Simulation summary

CaEu2B10O19 in C2, no. 5 was studied in r2SCAN shifted to the HSE06 gap, where its computed onset–gap separation (E_onset − E_gap) equals 0.00 eV, its lowest photon energy with direct absorption coefficient α_dir ≥ 10 μm⁻¹ equals 2.53 eV, its α at 589 nm (direct transitions only) equals 0.00 per μm and its theoretical maximum power conversion efficiency of a 0.5 μm thick solar cell from direct absorption equals 12.6 %.

Within r2SCAN shifted to the HSE06 gap, Ba2RhF8 in C2/m, no. 12 is found to have a computed onset–gap separation (E_onset − E_gap) of 0.02 eV, a lowest photon energy with direct absorption coefficient α_dir ≥ 10 μm⁻¹ of 4.94 eV, an α at 589 nm (direct transitions only) of 0.00 per μm and a theoretical maximum power conversion efficiency of a 0.5 μm thick solar cell from direct absorption of 2.7 %.

Within r2SCAN shifted to the HSE06 gap, CoAsP in P2_1/c, no. 14 is found to have a computed onset–gap separation (E_onset − E_gap) of 0.39 eV, a lowest photon energy with direct absorption coefficient α_dir ≥ 10 μm⁻¹ of 1.29 eV, an α at 589 nm (direct transitions only) of 34 per μm and a theoretical maximum power conversion efficiency of a 0.5 μm thick solar cell from direct absorption of 18.0 %.

Within r2SCAN+rVV10 shifted to the HSE06 gap, AgCu5Cl12 in P-1, no. 2 is found to have a computed onset–gap separation (E_onset − E_gap) of 0.48 eV, a lowest photon energy with direct absorption coefficient α_dir ≥ 10 μm⁻¹ of 2.32 eV, an α at 589 nm (direct transitions only) of 4.8 per μm and a theoretical maximum power conversion efficiency of a 0.5 μm thick solar cell from direct absorption of 18.2 %.

BiTeSe in C2/m was studied in r2SCAN+rVV10 shifted to the HSE06 gap, where its computed onset–gap separation (E_onset − E_gap) equals 0.09 eV, its lowest photon energy with direct absorption coefficient α_dir ≥ 10 μm⁻¹ equals 0.81 eV, its α at 589 nm (direct transitions only) equals 15 per μm and its theoretical maximum power conversion efficiency of a 0.5 μm thick solar cell from direct absorption equals 21.0 %.

Within r2SCAN+U shifted to the HSE06 gap, Co2OF3 in C2/m, no. 12 is found to have a computed onset–gap separation (E_onset − E_gap) of 0.27 eV, a lowest photon energy with direct absorption coefficient α_dir ≥ 10 μm⁻¹ of 2.45 eV, an α at 589 nm (direct transitions only) of 0.00 per μm and a theoretical maximum power conversion efficiency of a 0.5 μm thick solar cell from direct absorption of 16.4 %.

In2SnS5 in P1, no. 1 was studied in r2SCAN+rVV10 shifted to the HSE06 gap, where its computed onset–gap separation (E_onset − E_gap) equals 0.09 eV, its lowest photon energy with direct absorption coefficient α_dir ≥ 10 μm⁻¹ equals 3.30 eV, its α at 589 nm (direct transitions only) equals 0.00 per μm and its theoretical maximum power conversion efficiency of a 0.5 μm thick solar cell from direct absorption equals 11.9 %.

Within r2SCAN+rVV10 shifted to the HSE06 gap, Tl3Bi2PuS6 in C2/m, no. 12 is found to have a computed onset–gap separation (E_onset − E_gap) of 0.62 eV, a lowest photon energy with direct absorption coefficient α_dir ≥ 10 μm⁻¹ of 2.95 eV, an α at 589 nm (direct transitions only) of 0.34 per μm and a theoretical maximum power conversion efficiency of a 0.5 μm thick solar cell from direct absorption of 12.4 %.

Within r2SCAN shifted to the HSE06 gap, AgAuAl2O4 in P-6m2, no. 187 is found to have a computed onset–gap separation (E_onset − E_gap) of 1.22 eV, a lowest photon energy with direct absorption coefficient α_dir ≥ 10 μm⁻¹ of 2.92 eV, an α at 589 nm (direct transitions only) of 0.00 per μm and a theoretical maximum power conversion efficiency of a 0.5 μm thick solar cell from direct absorption of 4.1 %.

CsNa2VSe4 in I-42m, no. 121 was studied in r2SCAN+rVV10 shifted to the HSE06 gap, where its computed onset–gap separation (E_onset − E_gap) equals 0.02 eV, its lowest photon energy with direct absorption coefficient α_dir ≥ 10 μm⁻¹ equals 2.33 eV, its α at 589 nm (direct transitions only) equals 4.0 per μm and its theoretical maximum power conversion efficiency of a 0.5 μm thick solar cell from direct absorption equals 22.9 %.

Within r2SCAN+rVV10 shifted to the HSE06 gap, RbTl2BSe3 in P2_1/m, no. 11 is found to have a computed onset–gap separation (E_onset − E_gap) of 0.47 eV, a lowest photon energy with direct absorption coefficient α_dir ≥ 10 μm⁻¹ of 2.73 eV, an α at 589 nm (direct transitions only) of 0.28 per μm and a theoretical maximum power conversion efficiency of a 0.5 μm thick solar cell from direct absorption of 15.0 %.

SrZnSbBr in R-3m, no. 166 was studied in r2SCAN+rVV10 shifted to the HSE06 gap, where its computed onset–gap separation (E_onset − E_gap) equals 0.79 eV, its lowest photon energy with direct absorption coefficient α_dir ≥ 10 μm⁻¹ equals 2.52 eV, its α at 589 nm (direct transitions only) equals 5.1 per μm and its theoretical maximum power conversion efficiency of a 0.5 μm thick solar cell from direct absorption equals 11.6 %.

GeP2S6 in R3, no. 146 was studied in r2SCAN+rVV10 shifted to the HSE06 gap, where its computed onset–gap separation (E_onset − E_gap) equals 0.18 eV, its lowest photon energy with direct absorption coefficient α_dir ≥ 10 μm⁻¹ equals 2.77 eV, its α at 589 nm (direct transitions only) equals 4.5 per μm and its theoretical maximum power conversion efficiency of a 0.5 μm thick solar cell from direct absorption equals 20.6 %.

Na3Bi2SbS6 in C2/m was studied in r2SCAN shifted to the HSE06 gap, where its computed onset–gap separation (E_onset − E_gap) equals 0.62 eV, its lowest photon energy with direct absorption coefficient α_dir ≥ 10 μm⁻¹ equals 2.88 eV, its α at 589 nm (direct transitions only) equals 0.52 per μm and its theoretical maximum power conversion efficiency of a 0.5 μm thick solar cell from direct absorption equals 13.8 %.

FrMnAtO6 in P312, no. 149 was studied in r2SCAN+U shifted to the HSE06 gap, where its computed onset–gap separation (E_onset − E_gap) equals 0.24 eV, its lowest photon energy with direct absorption coefficient α_dir ≥ 10 μm⁻¹ equals 3.20 eV, its α at 589 nm (direct transitions only) equals 0.00 per μm and its theoretical maximum power conversion efficiency of a 0.5 μm thick solar cell from direct absorption equals 7.4 %.

PuTcF7 in P2_1, no. 4 was studied in r2SCAN shifted to the HSE06 gap, where its computed onset–gap separation (E_onset − E_gap) equals 0.01 eV, its lowest photon energy with direct absorption coefficient α_dir ≥ 10 μm⁻¹ equals 2.39 eV, its α at 589 nm (direct transitions only) equals 0.00 per μm and its theoretical maximum power conversion efficiency of a 0.5 μm thick solar cell from direct absorption equals 17.6 %.

Within r2SCAN+rVV10 shifted to the HSE06 gap, orthorhombic thallous bromide is found to have a computed onset–gap separation (E_onset − E_gap) of 0.08 eV, a lowest photon energy with direct absorption coefficient α_dir ≥ 10 μm⁻¹ of 3.56 eV, an α at 589 nm (direct transitions only) of 0.00 per μm and a theoretical maximum power conversion efficiency of a 0.5 μm thick solar cell from direct absorption of 7.4 %.

Li3Y2BiSe6 in C2/m, no. 12 was studied in r2SCAN shifted to the HSE06 gap + spin-orbit coupling, where its computed onset–gap separation (E_onset − E_gap) equals 0.16 eV, its lowest photon energy with direct absorption coefficient α_dir ≥ 10 μm⁻¹ equals 2.65 eV, its α at 589 nm (direct transitions only) equals 0.00 per μm and its theoretical maximum power conversion efficiency of a 0.5 μm thick solar cell from direct absorption equals 9.9 %.

Within r2SCAN+rVV10 shifted to the HSE06 gap, As2Se2S in C2/m is found to have a computed onset–gap separation (E_onset − E_gap) of 0.15 eV, a lowest photon energy with direct absorption coefficient α_dir ≥ 10 μm⁻¹ of 1.94 eV, an α at 589 nm (direct transitions only) of 19 per μm and a theoretical maximum power conversion efficiency of a 0.5 μm thick solar cell from direct absorption of 28.9 %.

Within r2SCAN+U+rVV10 shifted to the HSE06 gap, K2MoBr6 in I4/m, no. 87 is found to have a computed onset–gap separation (E_onset − E_gap) of 0.13 eV, a lowest photon energy with direct absorption coefficient α_dir ≥ 10 μm⁻¹ of 1.63 eV and a theoretical maximum power conversion efficiency of a 0.5 μm thick solar cell from direct absorption of 27.4 %.

Within r2SCAN+rVV10 shifted to the HSE06 gap, Na3Y2ScTe6 in C2/m is found to have a computed onset–gap separation (E_onset − E_gap) of 0.73 eV, a lowest photon energy with direct absorption coefficient α_dir ≥ 10 μm⁻¹ of 2.57 eV, an α at 589 nm (direct transitions only) of 0.00 per μm and a theoretical maximum power conversion efficiency of a 0.5 μm thick solar cell from direct absorption of 9.2 %.

RbCdPdBr6 in C2, no. 5 was studied in r2SCAN+rVV10 shifted to the HSE06 gap, where its computed onset–gap separation (E_onset − E_gap) equals 0.05 eV, its lowest photon energy with direct absorption coefficient α_dir ≥ 10 μm⁻¹ equals 2.55 eV, its α at 589 nm (direct transitions only) equals 0.027 per μm and its theoretical maximum power conversion efficiency of a 0.5 μm thick solar cell from direct absorption equals 17.2 %.

RbNaLiAs in R3m, no. 160 was studied in r2SCAN+rVV10 shifted to the HSE06 gap, where its computed onset–gap separation (E_onset − E_gap) equals 0.07 eV, its lowest photon energy with direct absorption coefficient α_dir ≥ 10 μm⁻¹ equals 2.04 eV, its α at 589 nm (direct transitions only) equals 11 per μm and its theoretical maximum power conversion efficiency of a 0.5 μm thick solar cell from direct absorption equals 12.8 %.

Within r2SCAN+U shifted to the HSE06 gap, MgV4O8 in Pm, no. 6 is found to have a computed onset–gap separation (E_onset − E_gap) of 0.09 eV, a lowest photon energy with direct absorption coefficient α_dir ≥ 10 μm⁻¹ of 1.83 eV, an α at 589 nm (direct transitions only) of 30 per μm and a theoretical maximum power conversion efficiency of a 0.5 μm thick solar cell from direct absorption of 29.4 %.

PdCrO4 in Cmcm was studied in r2SCAN shifted to the HSE06 gap, where its computed onset–gap separation (E_onset − E_gap) equals 0.26 eV, its lowest photon energy with direct absorption coefficient α_dir ≥ 10 μm⁻¹ equals 2.16 eV, its α at 589 nm (direct transitions only) equals 0.00 per μm and its theoretical maximum power conversion efficiency of a 0.5 μm thick solar cell from direct absorption equals 17.1 %.

Rb2PtP2 in Cmcm, no. 63 was studied in r2SCAN+rVV10 shifted to the HSE06 gap, where its computed onset–gap separation (E_onset − E_gap) equals 0.34 eV, its lowest photon energy with direct absorption coefficient α_dir ≥ 10 μm⁻¹ equals 2.18 eV and its theoretical maximum power conversion efficiency of a 0.5 μm thick solar cell from direct absorption equals 22.3 %.

Within r2SCAN shifted to the HSE06 gap, Ca2LaPaN4 in P2/m, no. 10 is found to have a computed onset–gap separation (E_onset − E_gap) of 0.30 eV, a lowest photon energy with direct absorption coefficient α_dir ≥ 10 μm⁻¹ of 2.91 eV, an α at 589 nm (direct transitions only) of 0.00 per μm and a theoretical maximum power conversion efficiency of a 0.5 μm thick solar cell from direct absorption of 13.4 %.

Within r2SCAN+U shifted to the HSE06 gap, Sr3CoNbO7 in Cm is found to have a computed onset–gap separation (E_onset − E_gap) of 1.02 eV, a lowest photon energy with direct absorption coefficient α_dir ≥ 10 μm⁻¹ of 3.27 eV, an α at 589 nm (direct transitions only) of 0.012 per μm and a theoretical maximum power conversion efficiency of a 0.5 μm thick solar cell from direct absorption of 7.0 %.

Within r2SCAN+rVV10 shifted to the HSE06 gap, Cs2RbInAs2 in Ibam is found to have a computed onset–gap separation (E_onset − E_gap) of 0.28 eV, a lowest photon energy with direct absorption coefficient α_dir ≥ 10 μm⁻¹ of 2.20 eV, an α at 589 nm (direct transitions only) of 7.8 per μm and a theoretical maximum power conversion efficiency of a 0.5 μm thick solar cell from direct absorption of 24.8 %.

CsRbCa2Bi2 in P4mm, no. 99 was studied in r2SCAN+rVV10 shifted to the HSE06 gap, where its computed onset–gap separation (E_onset − E_gap) equals 0.21 eV, its lowest photon energy with direct absorption coefficient α_dir ≥ 10 μm⁻¹ equals 2.33 eV, its α at 589 nm (direct transitions only) equals 4.4 per μm and its theoretical maximum power conversion efficiency of a 0.5 μm thick solar cell from direct absorption equals 23.9 %.

Cs6SI2Cl2 in C2/m, no. 12 was studied in r2SCAN+rVV10 shifted to the HSE06 gap, where its computed onset–gap separation (E_onset − E_gap) equals 0.06 eV, its lowest photon energy with direct absorption coefficient α_dir ≥ 10 μm⁻¹ equals 3.32 eV, its α at 589 nm (direct transitions only) equals 0.00 per μm and its theoretical maximum power conversion efficiency of a 0.5 μm thick solar cell from direct absorption equals 5.7 %.

Within r2SCAN+U shifted to the HSE06 gap, Sm3Ti3O8Se2 in P2_1/m, no. 11 (remark: 4f levels left out) is found to have a computed onset–gap separation (E_onset − E_gap) of 0.55 eV, a lowest photon energy with direct absorption coefficient α_dir ≥ 10 μm⁻¹ of 3.87 eV, an α at 589 nm (direct transitions only) of 0.14 per μm and a theoretical maximum power conversion efficiency of a 0.5 μm thick solar cell from direct absorption of 14.7 %.